First-principles data

Sc$_{2}$RuFeO$_{6}$ (#146)
functional: revTPSS
density of states within about 0.2 eV of the Fermi energy: 0.446 states/eV per atom
spin polarization near E$_{F}$: 73.87 %
maximum atom-resolved spin moment: 3.733 μB

Pt$_{5}$PdGe$_{2}$Si (#38), under biaxial strain of +2.4% in the (001) plane, other dimensions fixed
functional: MACE-MPA-0 (machine-learned potential)
strain energy per atom: 19.26 meV/atom
average in-plane stress (tensile positive): 7.576 GPa

Li2MoO6Ti (P4/mmm), pressurized to 10 GPa
functional: vdW-DF
remark: doubtful
density of states within about 0.2 eV of the Fermi energy: 0.084 states/eV per atom

CdHg2Te3 (Imm2), -1.2% biaxial strain in the (001) plane
functional: MACE-MPA-0 (machine-learned potential)
V/N: 37 Å³ per atom